DFT results

compound	space group	functional	orientationally averaged effective hole mass (harmonic average) [m0]
CdSc2SnO6	P-3m1, No. 164	r2SCAN+D3(BJ)	1.947